When L10 AuCu (P4/mmm) (+0.5% biaxial strain in the (001) plane) is calculated with r²SCAN, the in-plane ρλ product is 7.444 10⁻¹⁶ Ω m² and the out-of-plane (c-axis) ρλ product is 8.759 10⁻¹⁶ Ω m².

We ran PBEsol on face-centered cubic Pt ((001) plane strained biaxially by +3%) and found that its in-plane ρλ product is 3.637 10⁻¹⁶ Ω m², its out-of-plane (c-axis) ρλ product is 3.499 10⁻¹⁶ Ω m², its energy difference ΔE with respect to the unstrained lattice is 15.67 meV atom⁻¹ and its average of the two in-plane principal stresses (tension taken as positive) is 5.137 GPa.